{"compound": "bare AlN(10-10)", "system": "Si atom (in C5H16NSi2; bonded to N and 3 C) of reacted SiMe3(NHSiMe3) (split into C5H16NSi2 (on Al and N) and CH3 (on Al)), coverage 0.59 per nm²", "method": "r2SCAN+rVV10", "remark": "other products may be lower", "bond length Si-N [Å]": 1.83, "shortest bond length Si-C [Å]": 1.85, "longest bond length Si-C [Å]": 1.87, "height above the adsorbate-free surface's top heavy atom [Å]": 3.3}